Computed values

LiMnMo2ReO11 [P3, no. 143] by r2SCAN+U => V/N 21.0 Å3/atom
cobalt monochloride [P63/mmc, no. 194] by r2SCAN+rVV10 => V/N 15.6 Å3/atom
Mn5GeO8 [Imm2, no. 44] by DFT-r2SCAN => V/N 11.1 Å3/atom
NaBiTe2 [R-3m, no. 166] by DFT-r2SCAN => V/N 33.0 Å3/atom